When Sn2H3CPO3Cl2 (P-1) is calculated with r²SCAN+rVV10, the mean on site force constant (Sn) is 122 N/m, the mean on site force constant (H) is 220 N/m, the mean on site force constant (C) is 779 N/m, the mean on site force constant (P) is 918 N/m, the mean on site force constant (O) is 312 N/m and the mean on site force constant (Cl) is 51 N/m.
When TiSnNbO6 (P-31c) (at 300 K) is calculated with r²SCAN+U, the frequency below which heat is carried in 100 nm grains (50%) is 90 cm-1 and the frequency below which heat is carried in 100 nm grains (90%) is 271 cm-1.
We ran r²SCAN+U on monoclinic vanadium(IV) oxide (P2_1/c) and found that its highest phonon frequency is 826 cm-1, its mean phonon frequency is 383 cm-1, its Debye temperature of the mean phonon frequency is 735 K, its widest phonon gap is 13 cm-1, its zero point energy is 71.3 meV/atom and its isochoric specific heat at 298 K is 0.672 J/(g K). Experiment gives VO2 (P21/c) a Debye temperature of 750 K.
We ran HSE06+SOC on electrons in NaAlO2 (Pna21) and found that its highest power factor over relaxation time (300 K) is 2.8 ×10¹⁰ W/(m K² s), its highest power factor over relaxation time (600 K) is 7.7 ×10¹⁰ W/(m K² s) and its highest power factor over relaxation time (900 K) is 14 ×10¹⁰ W/(m K² s).